Computed values

According to DFT (PBEsol), InAl2N3 (I-4m2) (+1.5% uniaxial strain along [110]) (remark: without LO-TO splitting) has a highest phonon wavenumber at q = 0 (without LO–TO splitting) of 707 1/cm.

According to hybrid DFT (HSE06), rhombohedral Mg-Au-Zn compound Mg$_2$AuZn$_3$ (R-3m) (remark: without LO-TO splitting) has a highest phonon wavenumber at q = 0 (without LO–TO splitting) of 270 1/cm.

According to DFT (PBEsol), cubic Ti-Ru-Rh-Al compound TiRuRhAl (F-43m) (remark: without LO-TO splitting) has a highest phonon wavenumber at q = 0 (without LO–TO splitting) of 325 1/cm.

At the hybrid DFT (HSE06) level, tetragonal Ti-Cr compound Ti$_4$Cr (I4/m) (-1.5% biaxial strain in the (001) plane) (remark: without LO-TO splitting) shows a highest phonon wavenumber at q = 0 (without LO–TO splitting) of 305 1/cm.

According to HSE06+D3(BJ), monoclinic Zn$_6$Te$_5$S (Cm) (remark: without LO-TO splitting) has a highest phonon wavenumber at q = 0 (without LO–TO splitting) of 293 1/cm.

At the hybrid DFT (HSE06) level, cubic Ti-Nb-Au compound Ti$_2$NbAu (Fm-3m) (remark: without LO-TO splitting) shows a highest phonon wavenumber at q = 0 (without LO–TO splitting) of 238 1/cm.

According to rVV10, alpha-oxygen (O) (at 4.5 GPa) (remark: without LO-TO splitting) has a highest phonon wavenumber at q = 0 (without LO–TO splitting) of 1505 1/cm.

At the MACE-MPA-0 (machine-learned potential) level, orthorhombic chromium niobium carbide CrNbC$_2$ (Pmm2) (remark: without LO-TO splitting) shows a highest phonon wavenumber at q = 0 (without LO–TO splitting) of 554 1/cm.